First-principles data

Ag2InBSe4 [I-4], Tl substituting for In, 1 in 4
functional: r2SCANh
theoretical max. energy gap near E_F: 1.296 eV
theoretical E_LUMO − E_HOMO: 1.296 eV